Computed values

CdSiNSb (P3m1), ε_[1-100] = +0.75%, uniaxial; MACE-MPA-0 (machine-learned potential) (remark: without LO-TO splitting); maximum zone-center phonon frequency (no LO-TO splitting) 784 1/cm
Mo4FeNiB4 (C2/m); DFT (PBEsol); density of states within about 0.2 eV of the Fermi energy 0.453 states/eV per atom